formula & space group & system & functional & remark & result \\
\hline
CdO & Fm$\bar{3}$m, no. 225 & H interstitial & r²SCAN with HSE06 band edges & - & E(+/0) - E$_{VBM}$ 0.89 eV; E$_{CBM}$ - E(+/0) 0.01 eV \\
CuFe$_2$Ge$_2$(001) & Pmma, no. 51 & Ge termination above Fe and, on the other side, Ge termination above 2 Fe & DFT (r2SCAN) & - & surface energy γ̄ (mean of top and bottom surfaces) 1.55 J/m^2; mean tensile surface stress τ (in-plane average) 0.5 N/m \\
F$_4$V(100) & P2$_1$/c, no. 14 & F termination above F and V, from the bulk band edges & r²SCAN+U+rVV10 & - & conduction band minimum below the vacuum level 6.88 eV \\
O$_6$PdSr$_3$Zn & R$\bar{3}$c, no. 167 & O monovacancy, at the chemical potential limit most favorable to the defect & r²SCAN with HSE06 band edges & - & defect formation enthalpy with the Fermi energy at midgap 1.58 eV \\
B19 TiAu & Pmma & (101) surface, ending in half a plane of Au over Ti & DFT (r2SCAN) & - & WF 4.14 eV \\
AlGaP$_2$ & R3m, no. 160 & neutral Al monovacancy, aluminum-rich environment & DFT (r2SCAN) & - & energy of formation 5.44 eV \\
PbS(131) & Cmcm, no. 63 & Pb termination above S & r²SCAN+rVV10 & - & surface formation energy 0.41 J/m^2 \\
antiperovskite BiNSr$_3$ & - & Bi monovacancy & r²SCAN+rVV10 with HSE06 band edges & further charges may be stable & emission FWHM at 300 K for electron capture in charge state +2 0.30 eV \\